Computed values

Task: estimate the LAK on r²SCAN geometries result for an O atom (bonded to 3 In and 1 Zn at 2.06 to 2.20 Å) in a-InZnO (In:Zn = 1:2) (no defects, quench #7) (remark: such values missed their lab check; a learned potential made the glass).
Answer: quadrupole coupling C_Q of ¹⁷O -0.85 MHz

Q: What does LAK on r²SCAN geometries give for an O atom (bonded to 2 In and 1 Ga at 1.80 to 2.22 Å) in amorphous In-Ga oxide (In:Ga = 1:2) (defect-free, quenched sample 3) (remark: such values missed their lab check; a learned potential made the glass; the sign means little, as η is near 1)?
A: The quadrupole coupling C_Q of ¹⁷O is -3.58 MHz.